Calculated properties

reaction Ir(hfac)(CO)2* + H* → Ir(CO)2* + Hhfac* on Ir(100), Hhfac: hexafluoroacetylacetone (enol), hfac: hexafluoroacetylacetonate; rev-vdW-DF2 (remark: this method puts whole depositions too far uphill); reaction energy (each species adsorbed separately) -0.58 eV
the reaction CH2OH* → CHOH* + H* on Al/Cu-terminated θ-CuAl2(101); RPBE//rev-vdW-DF2 (remark: not checked against measurements); reaction energy (each species adsorbed separately) 0.61 eV
adsorbate-free rutile-type TiO₂(110), etch step *OH + *OH → *O + H2O(g) (H2O forming from OH and a neighbouring OH; once the site has reacted with 2 HCl), 1.15 nm² surface cell; r2SCAN+rVV10 (remark: not checked against measurements; sensitive to the slab's thickness; the initial surface may have a lower form); reaction energy (to the separated products) 2.28 eV; reaction energy (to the adsorbed products, before desorption) 0.52 eV
the reaction SiHCl* → SiCl* + H* on Rh(100); RPBE//rev-vdW-DF2 (remark: not checked against measurements); reaction energy (each species adsorbed separately) -1.44 eV
BSG oxide with a 4:15 B-to-Si atomic ratio (simulation cell Si₃₀B₈O₇₂), reaction Si-O + H2 → Si-H + H-O of one molecule with one Si-O bond, lowest among the bonds of this kind examined; PBE0-D3(BJ) on r2SCAN+rVV10 geometries (remark: the same calculation in r2SCAN+rVV10 missed its lab check on reaction energies; the glass is a bond-switching model); reaction energy (from the free gas and the empty glass, negative if favourable) 0.40 eV
surface dissociation step Hf(NH₃)Cl₃* + * → Hf(NH₃)Cl₂* + Cl* on Hf/N-terminated HfN(100); RPBE//rev-vdW-DF2 (remark: this method puts whole depositions too far uphill); reaction energy (each species adsorbed separately) -0.17 eV
the reaction Al(iPr-amd)(C2H5)2* → Al(iPr-amd)(C2H5)* + C2H5* on Al-terminated NiAl(100), iPr-amd: N,N'-diisopropylacetamidinate; optB88-vdW//rev-vdW-DF2 (remark: this method puts whole depositions too far uphill; a bond is so stretched that an adsorbate may be little more than its pieces); reaction energy (each species adsorbed separately) -1.05 eV
amorphous LaAlO3, reaction Al-O + NH3 → Al-NH2 + H-O of one molecule with one Al-O bond, mean over 3 typical bonds; r2SCAN+rVV10 (remark: this method missed its lab check on reaction energies; a learned potential made the glass; the search is unsure in glasses with a metal; at some sites the attacked bond doesn't fully break; at some sites the search may have missed a lower form; at some sites it includes a lasting rearrangement of the glass); reaction energy (from the free gas and the empty glass, negative if favourable) 1.46 eV
the reaction HCOOH* → HCOO* + H* on Ru(0001) precovered with 5.9 O per nm², 1.02 nm² cell; optB88-vdW//rev-vdW-DF2 (remark: not checked against measurements); reaction energy (each species adsorbed separately) -0.40 eV
otherwise H-covered Ge(001)-2×1, reaction Ga(CH3)2* + H* → GaCH3* + CH4(g) (elimination from an adsorbed fragment; the group's CH3 leaves with the other site's H) at the two atoms of one dimer (Ge-Ga(CH3)2 and Ge-H), 2.56 nm² cell; ωB97M-V//r2SCAN+rVV10 (remark: not checked against measurements); reaction energy (to the separated products) 0.88 eV; reaction energy (to the adsorbed products, before desorption) 0.67 eV; desorption energy of the gaseous product 0.20 eV
dissociation of adsorbed SiH₃Cl into adsorbed SiH₃ and Cl on the Si-terminated C54-TiSi₂(111) surface precovered with 3.7 N(CH₃)₂/nm², surface cell area 1.36 nm²; r2SCAN+rVV10//rev-vdW-DF2 (remark: not checked against measurements; an adsorbed state may be short-lived; it may split as it lands); reaction energy (each species adsorbed separately) -0.21 eV
the reaction cyclo[CH(SiI3)CHCHCHCH]* → cyclo[CH(SiI2)CHCHCHCH]* + I* on Ni/Si-terminated NiSi(010) (axes b < a < c); optB88-vdW//rev-vdW-DF2 (remark: not checked against measurements; a bond is so stretched that an adsorbate may be little more than its pieces); reaction energy (each species adsorbed separately) -1.48 eV
surface reaction Zr(C₂H₅)F₃* + H* → ZrF₃* + C₂H₆* on D0₂₃-structured ZrAl₃(110) terminated by Al; rev-vdW-DF2 (remark: this method puts whole depositions too far uphill); reaction energy (each species adsorbed separately) 0.37 eV
the reaction Ta(cyclo[CCHCHCHCH])(Cp)* → Ta(Cp)* + cyclo[CCHCHCHCH]* on N-terminated ε-TaN(10-11); rev-vdW-DF2 (remark: this method puts whole depositions too far uphill; an adsorbate's ring lies on the surface, and has nearly left its metal); reaction energy (each species adsorbed separately) 0.24 eV
reaction Al(N(CH3)2)3* → Al(N(CH3)2)2* + N(CH3)2* on Al/Cu-terminated η2-CuAl(001) (axes b < c < a); rev-vdW-DF2 (remark: this method puts whole depositions too far uphill); reaction energy (each species adsorbed separately) -0.33 eV
β-Si3N4(0001) with 6.0 NH2 and 6.0 NH per nm², reaction N-H* + N-Ta(NH2)4* → (N)2Ta(NH2)3* + NH3 (condensation; following N-H* + TaCl5 → N-TaCl4* + HCl and then N-TaCl4* + NH3 → N-TaCl3(NH2)* + HCl and then N-TaCl3(NH2)* + NH3 → N-TaCl2(NH2)2* + HCl and then N-TaCl2(NH2)2* + NH3 → N-TaCl(NH2)3* + HCl and then N-TaCl(NH2)3* + NH3 → N-Ta(NH2)4* + HCl; the grafted Ta is bonded to one NH of the surface), 1.50 nm² cell; rev-vdW-DF2//r2SCAN+rVV10 (remark: not checked against measurements; may be largely strain); reaction energy (to the separated products) 0.70 eV; reaction energy (to the adsorbed products, before desorption) 0.53 eV; desorption energy of the gaseous product 0.18 eV
otherwise hydrogen-terminated AlN(0001) 2×2 surface with nitrogen adatoms, reaction OH* + H* → H2O(g) (recombinative desorption) at an adatom and the nearest rest atom (N-H and Al-OH), 1.00 nm² surface cell; RPBE//r2SCAN+rVV10 (remark: not checked against measurements; other bonds change too); reaction energy (to the separated products) 3.64 eV; reaction energy (to the adsorbed products, before desorption) 1.65 eV; desorption energy of the gaseous product 1.99 eV
breakdown of SiF₃N(CH₃)₂ already adsorbed on Si/Ti-terminated Ti₅Si₃(0001) into N(CH₃)₂* and SiF₃*; RPBE//rev-vdW-DF2 (remark: not checked against measurements; the program warned about an electronic state); reaction energy (each species adsorbed separately) -0.47 eV
reaction Ni(CH₂CHCH₂)₂(a) → Ni(CH₂CHCH₂)(CH₂CCH₂)(a) + H(a) on δ-Ni₂Si(100), Ni termination, b < a < c axis convention; RPBE//rev-vdW-DF2 (remark: this method puts whole depositions too far uphill); reaction energy (each species adsorbed separately) 0.38 eV
dissociation of H from adsorbed SiHOC(CH₃)(CHC(CH₃)(O)), leaving SiOC(CH₃)(CHC(CH₃)(O))* with H* also adsorbed, on the Co/Si-terminated (110) facet of CoSi₂; rev-vdW-DF2 (remark: not checked against measurements); reaction energy (each species adsorbed separately) 0.36 eV
decomposition of adsorbed SiHBr₃ to adsorbed SiHBr₂ and adsorbed Br on the silicon-terminated (101̄1) face of hexagonal MoSi₂; r2SCAN+rVV10//rev-vdW-DF2 (remark: not checked against measurements; the surface itself rearranges; a bond is so stretched that an adsorbate may be little more than its pieces); reaction energy (each species adsorbed separately) -1.49 eV
α-cristobalite SiO₂(101) with a single-silanol surface concentration of 4.9 × 10¹⁴ cm⁻², reaction Sn-O-H* + InMe3 → Sn-O-InMe2* + CH4 (next cycle's ligand exchange; following O-H* + SnCl4 → O-SnCl3* + HCl and then O-SnCl3* + H2O → O-SnCl2(OH)* + HCl and then O-SnCl2(OH)* + H2O → O-SnCl(OH)2* + HCl and then O-SnCl(OH)2* + H2O → O-Sn(OH)3* + HCl; the grafted Sn is bonded to one O and one OH of the surface), 1.63 nm² supercell; RPBE//r2SCAN+rVV10 (remark: not checked against measurements; other bonds change too; the starting surface has a lower form); reaction energy (from the separated reactants to the separated products) -1.16 eV; reaction energy (from the separated reactants to the adsorbed products, before desorption) -1.04 eV; desorption energy of the gaseous product -0.12 eV
adsorbed Ta(CH₃)₃Cl splitting into adsorbed Ta(CH₃)₂Cl and adsorbed CH₃ on the Al-terminated (110) facet of Al₃Ta, precovered with 2.9 C₂H₅ nm⁻², surface cell area 1.4 nm²; r2SCAN+rVV10//rev-vdW-DF2 (remark: this method puts whole depositions too far uphill); reaction energy (each species adsorbed separately) 0.05 eV
adsorbed Si₃H₈ splitting into adsorbed SiH₃SiH₂ and adsorbed SiH₃ on the Si-terminated (111) facet of NiSi₂, precovered with 1.7 PF₃ nm⁻², surface cell area 1.15 nm²; RPBE//rev-vdW-DF2 (remark: not checked against measurements; an adsorbed state may be short-lived); reaction energy (each species adsorbed separately) -1.12 eV